Task: estimate the PBEsol result for the (0 0 1) surface of magnesium germanium nitride (MgGeN$_2$) [P2$_1$/c, monoclinic] (d$_{slab}$ = 8.3 Å).
Answer: IP 5.0 eV

Task: estimate the r2SCAN+rVV10 result for the (010) surface of NaGaO2 [Pna21] (3.6 Å film).
Answer: IP 5.6 eV

Task: estimate the HSE06 result for an isolated sheet of MnPt$_2$Se$_6$.
Answer: IP 5.8 eV

Q: What does HSE06 give for the (11$\bar{2}$0) surface of SiSn [P6$_3$mc, hexagonal] (8.4 Å film with H-terminated surfaces)?
A: The IP is 5.1 eV.

Q: What does r²SCAN give for the (010) surface of InGa3N2Sb2 [Cm] (9.5 Å film)?
A: The IP is 4.8 eV.

Q: What does PBEsol give for the (11$\bar{2}$0) surface of RbSbTe$_2$ [R3m, rhombohedral] (d$_{slab}$ = 8.9 Å)?
A: The IP is 4.1 eV.

Q: What does HISS+SOC give for the (010) surface of Ge5S2Se2Te [Cm] (7.8 Å film)?
A: The IP is 5.3 eV.

Q: What does HSE06 give for the (0 1 0) surface of RbAu$_2$PSe$_4$ [I222, orthorhombic] (d$_{slab}$ = 4.0 Å)?
A: The IP is 5.8 eV.

Q: What does PBEsol give for the (1 1 0) surface of GaAl$_4$N$_5$ [I4/m, tetragonal] (d$_{slab}$ = 9.1 Å)?
A: The IP is 4.9 eV.

Task: estimate the HSE06 result for the (0 1 0) surface of In$_2$SnTeO$_8$ [Cmmm, orthorhombic] (d$_{slab}$ = 10.5 Å).
Answer: IP 8.5 eV

Task: estimate the r²SCAN result for the (0 1 0) surface of InAlTe$_3$ [P2$_1$/c, monoclinic] (d$_{slab}$ = 4.1 Å).
Answer: IP 5.5 eV

Q: What does r²SCAN give for the (0 1 0) surface of Cd$_2$SeTe [Cm, monoclinic] (d$_{slab}$ = 8.9 Å)?
A: The IP is 5.8 eV.

Q: What does HSE12s give for the (001) surface of TeSe [P212121] (16.8 Å film) (remark: doubtful: this k-mesh is coarse for a metal)?
A: The IP is 5.0 eV.

Q: What does TM give for the (100) surface of MgHgSe2 [Pna21] (14.8 Å film)?
A: The IP is 5.8 eV.

Task: estimate the rev-vdW-DF2 result for an isolated sheet of Pt$_2$SSe$_2$Te [P2$_1$, monoclinic] (4-layer slab) (remark: doubtful).
Answer: IP 5.7 eV

Task: estimate the r²SCAN result for the (100) surface of BaMgBiF [P4/nmm] (11.6 Å film).
Answer: IP 3.4 eV

Q: What does r²SCAN give for the (10$\bar{1}$1) surface of trisodium bismuthide (Na$_3$Bi) [P$\bar{3}$c1, trigonal] (d$_{slab}$ = 10.3 Å)?
A: The IP is 3.3 eV.

Q: What does optB88-vdW give for the (1 0 0) surface of Rb$_5$H$_3$Cl$_2$ [C2/m, monoclinic] (d$_{slab}$ = 12.5 Å)?
A: The IP is 3.4 eV.

Task: estimate the PBEsol result for the (010) surface of In2Ga2N3As [Cm] (3.4 Å film).
Answer: IP 5.4 eV

Task: estimate the LDA result for the (101) surface of Ga2Te5 [I4/m] (20.6 Å film).
Answer: IP 5.4 eV

Q: What does r²SCAN give for the (1 1 0) surface of BaSrMgAs$_2$ [Cmc2$_1$, orthorhombic] (d$_{slab}$ = 13.1 Å)?
A: The IP is 2.9 eV.

Task: estimate the r²SCAN result for the (100) surface of InGa4As4Sb [Imm2] (8.3 Å film).
Answer: IP 4.9 eV

Task: estimate the HISS result for the (110) surface of CdSiSb2 [I-42d] (6.7 Å film).
Answer: IP 5.3 eV

Task: estimate the TASK result for an isolated sheet of TiS$_2$I$_2$.
Answer: IP 6.2 eV